DFT results

We ran r2SCAN on Y2IrPdC in P4/mmm and found that its electric field gradient Vzz at C is -3.65 ×10²¹ V/m² and its η of the EFG at C is 0.00.
When Al4CoSr in Pmma is calculated with r2SCAN, the electric field gradient Vzz at Sr is -3.81 ×10²¹ V/m², the η of the EFG at Sr is 0.91, the magnitude of the Sr quadrupole coupling constant is 28.1 MHz, the highest nuclear quadrupole resonance frequency of strontium is 4.35 MHz, the electric field gradient Vzz at Co is 1.18 ×10²¹ V/m² and the η of the EFG at Co is 0.76.
We ran r2SCAN on In2Au4Si in P21/m and found that its reflectivity at 450 nm is 68 %, its reflectivity at 550 nm is 71 %, its reflectivity at 633 nm is 73 % and its reflectivity at 650 nm is 73 %.
We ran r2SCAN on AuPtCa in Imma and found that its E_form is -0.8 eV per atom.
We ran r2SCAN on Ga5PtPdBa in Imm2 and found that its N(EF) is 0.28 per eV per atom.
When 4H-CrBaO3 in P63/mmc is calculated with r²SCAN+U, the density is 6.13 g/cc.
We ran r²SCAN shifted to the HSE06 gap on HfF4 in I41/amd and found that its RI at 589 nm (polarization ⊥ c) is 1.61 and its real part of the refractive index for E ∥ c at 589 nm is 1.58.
When CrAgTe2 in R3m is calculated with r²SCAN+rVV10, the size of the spin moment per chromium atom with spin-orbit interaction included is 3.19 μB.
We ran r2SCAN on Ti2TaIr3 in Pmma and found that its absorption cross section per unit volume of a small sphere in water from 400 to 700 nm is 9.1 μm²/μm³ and its absorption cross section per unit volume of a small sphere in water from 700 to 1350 nm is 4.0 μm²/μm³.
We ran r²SCAN+rVV10 on MnMg2BaTe4 in Cmcm and found that its density of states effective mass for electrons is 1.5 m0, its effective DOS Nc (T = 300 K) is 4.4e+19 cm^-3, its energy difference from the first conduction band to the next with the same spin is 0.00 eV, its effective mass of a hole (m*h) is 0.93 m0, its hole DOS effective mass is 1.2 m0 and its Nv at 300 K is 3.4e+19 cm^-3.
We ran r2SCAN on VNi3Se2S2 in Cmm2 and found that its elastic tensor component C44 is 15.6 GPa, its elastic tensor component C55 is 19.4 GPa and its elastic tensor component C66 is 36.6 GPa.
When V2TiS4 in C2/m is calculated with r2SCAN, the n(Ti 3d) per atom summed over filled states is 2.7, the occupied Ti 3d band center relative to the Fermi level is -3.30 eV, the n(V 3d) per atom summed over filled states is 3.8, the occupied V 3d band center relative to the Fermi level is -1.80 eV, the n(S 3p) per atom summed over filled states is 4.7 and the occupied S 3p band center relative to the Fermi level is -4.04 eV.
When C12H10Cl2N2 in P-1 is calculated with r²SCAN+rVV10, the E(VB) − E(VB−1) is 0.01 eV.
When Al2PtIr in P4/mmm is calculated with r2SCAN, the total magnetic moment per atom is 0.0 μ_B/atom.
When FeZnF5 in P21/c is calculated with r²SCAN+U, the density of states effective mass for electrons is 47 m0, the effective DOS Nc (T = 300 K) is 8e+21 cm^-3, the energy difference from the first conduction band to the next with the same spin is 0.00 eV, the effective mass of a hole (m*h) is 5.2 m0, the hole DOS effective mass is 5.4 m0 and the Nv at 300 K is 3.1e+20 cm^-3.
We ran r2SCAN on Rh2MgLa in P4/mmm and found that its volume is 19 Å³ per atom.
When GaNi4Ca2Si3 in P-4m2 is calculated with r2SCAN, the colour parameter L* is 80, the CIELAB a* (+ red, − green) is -4, the CIE b* is 7 and the C* is 8.
We ran r2SCAN on TaCu3TeSe2S in Cm and found that its electron effective mass me* at 17° from the (001) normal is 0.93 m0, its electron mass parallel to the b-axis is 1.1 m0 and its electron effective mass at 17° from the a axis is 1.4 m0.
We ran r²SCAN+rVV10 on Ni2TaS3 in P21/m and found that its elastic tensor component C11 is 49.7 GPa, its elastic tensor component C12 is 32.5 GPa, its elastic tensor component C13 is 38.6 GPa, its elastic tensor component C22 is 143 GPa, its elastic tensor component C23 is 55.3 GPa and its elastic tensor component C33 is 124 GPa.
We ran r2SCAN on CrAuS4 in P2/m and found that its S–S nearest-neighbor distance is 2.10 Å, its Au–S nearest-neighbor distance is 2.37 Å and its Cr–S nearest-neighbor distance is 2.41 Å.
We ran r²SCAN+U on CrMnCoO4 in P4122 and found that its energy separation to the next valence band of the same spin is 0.01 eV.
When Rb2LiInBr6 in Fm-3m is calculated with r²SCAN+rVV10, the highest nuclear quadrupole resonance frequency of bromine is 98.8 MHz.
When MnCo5 in P4/mmm is calculated with r2SCAN, the Bader partial charge averaged over Mn sites is 0.45 e and the Bader partial charge averaged over Co sites is -0.09 e.
When InCsO2 in I-42d is calculated with r2SCAN, the magnitude of the In quadrupole coupling constant is 107 MHz, the highest nuclear quadrupole resonance frequency of indium is 17.8 MHz, the electric field gradient Vzz at O is 8.28 ×10²¹ V/m², the η of the EFG at O is 0.35, the magnitude of the O quadrupole coupling constant is 5.13 MHz and the highest nuclear quadrupole resonance frequency of oxygen is 1.50 MHz.